First-principles data

transition-state theory on HSE06-D3(BJ)//r²SCAN+rVV10 predicts that the reaction Si-H* + HfCl4 → Si-Cl* + HfHCl3 (ligand's swap with surface hydrogen) on Si(100)-(2×1), with one H on each dimer atom (1.18 nm² cell) (remark: not checked against measurements; the products lie above the transition state) has a log10(k/s⁻¹) from the adsorbed state at 300 °C of 2.5 and a log10(k/s⁻¹) from the adsorbed state at 400 °C of 3.9.